| Formula | Space group | System | Method | Fermi velocity averaged over the Fermi surface [×10⁵ m/s] |
|---|---|---|---|---|
| Ca5Pt3 | I4/mcm | r2SCAN structure | DFT (PBEsol) | 4.62 |